## S solute at the 52.2° asymmetric (3 -4 0)/(2 -11 10) boundary, Σ75, in FCC Cu, lowest arrangement found, 2.09 solute atoms per nm²
GGA-PBEsol results
remark: not checked against measurements; the solute changed the boundary's structure
average segregation energy per solute atom, referenced to the solute's most stable site in bulk Cu (negative = bound): -1.04 eV